According to DFT-PBEsol, Hf2ZrCN2 (Immm, no. 71) has a Debye temperature from elastic wave velocities of 579.5 K.
According to DFT-PBEsol, ScCuOS (R-3m) has a Debye temperature from elastic wave velocities of 485.3 K.
According to optPBE-vdW, In4PAsSb2 (Amm2) has a Debye temperature from elastic wave velocities of 208.1 K.
According to DFT-PBEsol, MgNbZn2 (P4/mmm, no. 123) has a Debye temperature from elastic wave velocities of 381.0 K.
According to DFT-PBEsol, IrPd (Fddd, no. 70) has a Debye temperature from elastic wave velocities of 379.0 K.
At the DFT-PBEsol level, MnBeSe2 (P-4m2) shows a Debye temperature from elastic wave velocities of 279.0 K.
At the DFT (r2SCAN) level, La2PTe (Pmmn, no. 59) shows a Debye temperature from elastic wave velocities of 263.2 K.
At the DFT-PBEsol level, LaPdGaAl2 (Imm2, no. 44) shows a Debye temperature from elastic wave velocities of 319.7 K.